First-principles data

| Compound | Space group | System | Theory | Remark | Highest-frequency Γ mode without LO–TO splitting [cm⁻¹] |
|---|---|---|---|---|---|
| Mo3TiS6Te2 | P3m1, #156 | (0001)-plane biaxial strain: +1.5% | rVV10 | without LO-TO splitting | 402 |